Q: What does r2SCAN meta-GGA give for Rh₂Fe₂Ba₂As₃P (C2, monoclinic)?
A: The density of states N(E) averaged over approximately E_F ± 0.2 eV is 0.445 states/eV per atom.

Q: What does SOGGA11 give for Pt₂Nb (Immm, orthorhombic)?
A: The density of states N(E) averaged over approximately E_F ± 0.2 eV is 0.539 states/eV per atom and the average Fermi velocity is 6.270 10⁵ m/s.